Calculated properties

| Formula | System | Functional | Remark | Calculated mean energy of the second-lowest majority-spin Mn d gap level relative to the VBM [eV] | Calculated bottom of the second-lowest majority-spin Mn d level in the gap (above the valence band edge) [eV] | Calculated top of the second-lowest majority-spin Mn d level in the gap (above the valence band edge) [eV] | Percentage occupation of the second-lowest majority-spin Mn d-derived level in the band gap [%] | Share on Mn of the second-lowest majority-spin Mn d level in the gap [%] |
|---|---|---|---|---|---|---|---|---|
| β-Ga2O3:Mn (C2/m) with [Mn] = 1.6×10²¹ cm⁻³ (4.17% of the Ga sites) | periodic array of neutral dopants, site beside 6 O, at the undoped r2SCAN lattice, site symmetry m, no spin-orbit coupling | TASK on r2SCAN geometries | not checked against measurements; another form is close in energy, and other methods may prefer it | 2.44 | 2.37 | 2.49 | 0.0 | 61 |